Simulation summary

titanium monoaluminide [P4/mmm], substrate-free layer, 2.31 nm thick, parallel to the (111) plane, 10 atomic layers thick, indices refer to the four-atom unit cell
functional: PBEsol on rescaled r2SCAN geometries
remark: not checked against measurements
excess energy over the bulk crystal (0 K): 0.162 eV/atom
excess energy per nominal surface area (0 K): 1.89 J/m²